First-principles data

AgAu5NbS8Ta in P-4m2 / HSE06 hybrid DFT (remark: doubtful: it includes the strain energy of another functional's geometry) / formation energy referenced to the P-4m2 phases of Ag6TaNbS8 and Au6TaNbS8: 2.48 meV per atom